DFT results

Compound; Space group; Case; measured; Method; Remark; Result
Ta₂NbCN₂; Pm, #6; uniaxial [010] strain of +0.75%; -; DFT-r2SCAN; -; volume 11.8 Å³/atom
NaLaTi₂O₆ (sodium lanthanum titanium oxide); Pmm2, #25; under an applied pressure of 10 GPa; -; DFT (LDA); -; volume 10.8 Å³/atom
B1 ScN; -; -; band gap = 0.9 eV; PBE0; -; computed band gap 1.61 eV
Mg₅Zn₂O₇ (magnesium zinc oxide); C2/m, #12; uniaxial [010] strain of +4.5%; -; DFT-r2SCAN; -; "lowest optical phonon at the zone centre (negative if imaginary) 139.7 cm⁻¹; mean electronic relative permittivity 3.447; long-wavelength refractive index (mean over directions) 1.857"
Al₅YN₆ (aluminum yttrium nitride); P4/mmm, #123; -; -; BLYP; -; computed band gap 0.68 eV
InGaAlN₃ (indium gallium aluminum nitride); Cc, #9; -; -; DFT-r2SCAN; doubtful: it includes the strain energy of another functional's geometry; formation energy -0.76 eV/atom
TiSnSe₄ (titanium tin selenide); P2/m, #10; constrained to the ZrSnSe₄ lattice; -; DFT-r2SCAN; -; computed band gap 0.00 eV
Y₄AsO₄Cl; P2/m, #10; uniaxial [010] strain of -0.5%; -; MACE-MPA-0+D3(BJ) (machine-learned potential); -; volume 17.1 Å³/atom